Computed values

Formula	Space group	Case	Method	Remark	Result
orthorhombic CoNbGe(001) surface	Pnma	3.5 Å film	DFT-r2SCAN	-	⟨dNN⟩ 2.382 Å; film thickness (nucleus to nucleus) 2.333 Å; shortest interatomic distance d_min 2.268 Å
monoclinic MnTiSe4	C2/m	-	r²SCAN+rVV10	-	a-axis lattice constant 13.40 Å; lattice constant b 3.550 Å; c 6.099 Å; mass density 5.357 g/cc; ⟨dNN⟩ 2.507 Å; lattice angle β of the conventional cell 116.5 °
Cd3HgZn4Te8	R3m	Ga substituting for Zn (site 2 of 4), 1 in 12	DFT (LDA)	doubtful	net spin magnetization integrated over the cell 0.300 μB; highest spin magnetic moment among all atomic sites 0.075 μB
tetragonal Ir2FeNb	P4/mmm	-	DFT-PBEsol	-	a-axis lattice constant 3.830 Å; c 3.771 Å
orthorhombic IrFeVTa5	Pmm2	-	DFT-r2SCAN	-	avg. distance from Ta to its 14 NNs 2.929 Å
trigonal Zr6CN2	P-31m	-	DFT-HSE06	-	near-Fermi-level density of states (DOS, window half-width ≈ 0.2 eV) 0.745 states/eV per atom
rhombohedral Mn5O8	R-3m	point defect V_Mn⁰ (site 1 of 3), 26-atom cell	DFT-r2SCAN	-	mean radial shift ⟨Δr⟩ of the defect's first neighbours (negative if inward) 0.168 Å; largest host-atom relaxation distance 0.180 Å
ZnTe	F-43m	Be substituting for Zn, 1 in 16	DFT (LDA)	doubtful: it includes the strain energy of another functional's geometry	ΔE_sub 0.12 eV
monoclinic Ta3Zr2Si4(010) surface	P21/c	6.8 Å film	DFT-r2SCAN	-	near-Fermi-level density of states (DOS, window half-width ≈ 0.2 eV) 0.628 states/eV per atom
SnZrTeS3	-	atomically thin sheet	BEEF-vdW	doubtful	electron work function 5.84 eV
monoclinic Al2Ga3Sr3	P21/m	point defect V_Al⁰, 32-atom cell	DFT-r2SCAN	-	mean radial shift ⟨Δr⟩ of the defect's first neighbours (negative if inward) 0.200 Å; largest host-atom relaxation distance 0.382 Å
SrAg2S2	P-3m1	Na substituting for Sr, 1 in 9	DFT (LDA)	-	theoretical largest energy gap near the Fermi level 0.589 eV; theoretical energy separation between the highest filled and lowest empty states 0.000 eV